Simulation summary

* a-InGaZnO4, In atom (bonded to 6 O; 3.88 Å from the defect) at an O vacancy (charge +2; the missing O was bonded to 2 Ga and 1 Zn; nearest metals Zn at 1.9 Å, Ga at 2.1 Å, Ga at 2.7 Å, In at 3.6 Å and Ga at 3.8 Å): LAK on r²SCAN geometries (remark: such values missed their lab check, which had only other elements; a learned potential made the glass; includes a lasting rearrangement of the glass) ¹¹⁵In C_Q 225 MHz
* amorphous oxide with a metal composition of In:Ga:Zn = 3:1:2, In atom (bonded to 6 O; 2.63 Å from the defect) at interstitial H (charge +1; as a hydroxyl; nearest metals Ga at 2.4 Å, In at 2.6 Å, In at 2.6 Å, Zn at 2.7 Å and In at 2.8 Å): HSE06 on r²SCAN geometries (remark: such values missed their lab check, which had only other elements; a learned potential made the glass) ¹¹⁵In C_Q -146 MHz
* amorphous oxide with a metal composition of In:Ga:Zn = 2:1:1, In atom (neighbours O at 2.03, 2.05, 2.07, 2.19 and 2.52 Å; nearest metal Ga at 3.07 Å; 3.07 Å from the defect) at interstitial H (charge +1; as a hydroxyl; nearest metals Zn at 2.5 Å, In at 2.5 Å, In at 2.6 Å, Ga at 2.7 Å and In at 3.1 Å): HSE06 on r²SCAN geometries (remark: such values missed their lab check, which had only other elements; a learned potential made the glass) ¹¹⁵In C_Q 385 MHz, electric-field-gradient (EFG) asymmetry η 0.59
* amorphous In-Zn mixed oxide with a molar In-to-Zn ratio of 5:1, In atom (bonded to 6 O; 3.88 Å from the defect) at an O vacancy holding one H (charge +1; as H on metal; the missing O was bonded to 4 In and 1 Zn; nearest metals Zn at 1.9 Å, In at 2.4 Å, In at 2.6 Å, In at 2.8 Å and In at 2.8 Å): DFT-r2SCAN (remark: such values missed their lab check, which had only other elements; a learned potential made the glass) ¹¹⁵In C_Q 170 MHz, electric-field-gradient (EFG) asymmetry η 0.62
* amorphous oxide with a metal composition of In:Ga:Zn = 3:1:1, In atom (bonded to 6 O; to 5 O without the defect; 2.77 Å from the defect) at interstitial H (charge -1; as a hydroxyl; nearest metals In at 2.7 Å, In at 2.8 Å, In at 2.9 Å, Ga at 2.9 Å and Zn at 3.1 Å): LAK on r²SCAN geometries (remark: such values missed their lab check, which had only other elements; a learned potential made the glass; it may ionize in a larger cell; metals trap two of the electrons, and in HSE06 such forms are almost never as stable as charge +1; includes a lasting rearrangement of the glass) ¹¹⁵In C_Q -171 MHz
* a-In2O3, In atom (bonded to 6 O at 2.09 to 2.35 Å) (the lower in coupling of 2 such), melt-quench model no. 1, without defects: LAK on r²SCAN geometries (remark: such values missed their lab check, which had only other elements; a learned potential made the glass) ¹¹⁵In C_Q -162 MHz
* amorphous In-Ga mixed oxide with a molar In-to-Ga ratio of 2:1, In atom (neighbours O at 2.07, 2.08, 2.19, 2.20 and 2.24 Å; nearest metal Ga at 3.28 Å; 2.59 Å from the defect) at an O vacancy (charge +2; the missing O was bonded to 2 In and 1 Ga; nearest metals Ga at 1.8 Å, In at 2.5 Å, In at 2.6 Å, In at 2.9 Å and In at 3.4 Å): HSE06 on r²SCAN geometries (remark: such values missed their lab check, which had only other elements; a learned potential made the glass; includes a lasting rearrangement of the glass) ¹¹⁵In C_Q 225 MHz, electric-field-gradient (EFG) asymmetry η 0.81
* amorphous oxide with a metal composition of In:Ga:Zn = 4:2:3, In atom (bonded to 5 O; to 6 O without the defect; 2.30 Å from the defect) at an O vacancy (charge +2; the missing O was bonded to 4 In; nearest metals In at 2.3 Å, In at 2.3 Å, In at 2.6 Å, In at 2.6 Å and In at 3.3 Å): HSE06 on r²SCAN geometries (remark: such values missed their lab check, which had only other elements; a learned potential made the glass) ¹¹⁵In C_Q -218 MHz